Simulation summary

Calculations on tellurium on the sulfur site (TeS) (site 3 of 3) in SrAg2GeS3Se (P1) (1 of 12 replaced) with PET-OMat-S+D3(BJ) (machine-learned potential) yield an energy of substitution of 1.05 eV.
With r²SCAN, we obtain for In substituting for Sn (6-fold site) in CaSn2 (R-3m) (25% In) an a-axis length of 4.550 Å, a c lattice constant of 30.88 Å, an average of the 6 shortest interatomic distances from the doping site of 3.022 Å and a per-atom volume change ΔV/V0 of -0.299 %.
Calculations on Na substituting for Ca in Ca2PtAu (Fm-3m) (1 in 16) with r²SCAN yield an energy of substitution of 1.07 eV.
Calculations on a (11-20) slab of Nb4SnC2P (P-6m2) (8.1 Å thick film) with HSE06 yield a calculated energy band gap of 0.00 eV.
With PBEsol+DMFT, we obtain for B substituting for C (next to 6 V) in VTaCSi (P-3m1) (1 in 8) a largest persistent d-electron local moment in the paramagnet of 0.108 μ_B and a largest instantaneous d-shell moment m_inst of 1.767 μ_B.
Calculations on In10Al4SiSb13 (P1) with r²SCAN yield a calculated widest DOS gap near the Fermi level EF of 0.530 eV and a calculated energy separation between the highest filled and lowest empty states of 0.000 eV.
Calculations on Zr3Ti2Ag (P4/mmm) with r2SCAN+SOC yield a N(E) within ~0.2 eV of EF of 1.105 states/eV per atom.
Calculations on a (110) slab of Sc2PdAu (P4/mmm) (4.7 Å thick film) with r²SCAN yield a surface energy of 1.22 J/m2.
With OFR2, we obtain for niobium on the zirconium site (NbZr) (site 3 of 3) in ordered Hf0.5Zr1.5CN (Pmm2) (1 of 12 replaced) a N(E) within ~0.4 eV of EF of 0.265 states/eV per atom.
With r²SCAN, we obtain for zinc on the aluminum site (ZnAl) in AuAl (Pnma) (Zn doping level: 25%) a N(E) within ~0.4 eV of EF of 0.214 states/eV per atom.
Calculations on gallium on the silicon site (GaSi) in Co3Si (I4/mcm) (1 of 8 replaced) with HISS (remark: doubtful: the cells may be in different spin or electronic states, so their differences needn't come from the stated change) yield a N(E) within ~0.4 eV of EF of 0.154 states/eV per atom, a spin polarization around the Fermi energy of 34.86 %, a total spin moment ms of the cell of 38.39 μ_B and a highest spin moment of any atom of 1.781 μ_B.
Calculations on Hf4Mn2Fe5Co (C2/m) with MACE-MPA-0 (machine-learned potential) yield a volume of 14.2 Å3/atom.
Calculations on B4AlSb2PAs2 (Imm2) with PET-MAD-S 1.6 (machine-learned potential) yield a volume of 16.7 Å3/atom.
With PBEsol, we obtain for neutral antisite molybdenum on the vanadium sublattice (Mo(V)) in VMoF6 (R-3) (vs. pure elements, 32 atoms/cell) (remark: doubtful: two programs disagree under PBEsol) a defect formation enthalpy ΔHf of 2.96 eV.
Calculations on the (11-20) surface of BaMg2Ag4Zn (R-3m) (4.6 Å film) with r²SCAN yield a vacuum work function of 3.34 eV.
Calculations on selenium on the chlorine site (SeCl) (site 2 of 2) in Ti2HgCl4 (P-1) (1 of 16 replaced) with rVV10 yield an energy of substitution of 1.44 eV.